Simulation summary

Q: What does DFT-HSE06 give for a Zn atom (bonded to 3 O at 1.85 to 1.96 Å; 3.0 Å from the defect's centre; 1.2 Å into the amorphous InGaZn4O7 from the interface) at an O vacancy with added 2 H (charge +4; 1.0 Å into the amorphous InGaZn4O7 from the interface) in a stack of bilayer of a-HfO₂ on top of a-InGaZn₄O₇ (remark: one small model of the interface; includes a wider rearrangement of the stack; the passivant doesn't stay bonded at the defect)?
A: The ground-state IAO charge of Zn is 1.48 e.

Task: estimate the DFT-HSE06 result for a Zn atom (bonded to 4 O at 1.93 to 2.12 Å; 1.9 Å from the defect's centre; 2.1 Å into the amorphous InGaZnO4 from the interface) at N on O's site with added H (charge +5; spin moment 1 μB; 0.9 Å into the amorphous InGaZnO4 from the interface) in a stack of SiO₂ on InGaZnO₄ (both amorphous, model 2) (remark: one small model of the interface; includes a wider rearrangement of the stack; an unsure alignment; atoms move off their sites).
Answer: ground-state IAO charge of Zn 1.52 e